SiH3(NiPr2) adsorbed on the clean Ru(0001) surface, non-dissociative adsorption, θ = 0.99 nm⁻² by r2SCAN+rVV10 (remark: this method missed its lab check; at best metastable, as a reacted form is lower in r2SCAN+rVV10) -> adsorption energy E_ads (negative = exothermic) -1.07 eV
acetone adsorbed on bare Cu2O(111), non-dissociative adsorption, θ = 0.81 nm⁻² by RPBE-D3//r2SCAN+rVV10 -> adsorption energy E_ads (negative = exothermic) -1.12 eV
NEt3 adsorbed on W(110), with half a layer of O in threefold hollows (2×1), non-dissociative adsorption, θ = 0.88 nm⁻² by vdW-DF2 (remark: not checked against measurements) -> adsorption energy E_ads (negative = exothermic) -0.65 eV
AlCl3 adsorbed on bare tetragonal SrTiO3(001), SrO-ended, coverage 0.83 per nm², intact by ωB97M-V//r2SCAN+rVV10 (remark: not checked against measurements; the real surface's reconstruction is left out; counts from the monomer, though the vapour can be largely dimers) -> adsorption energy E_ads (negative = exothermic) -4.59 eV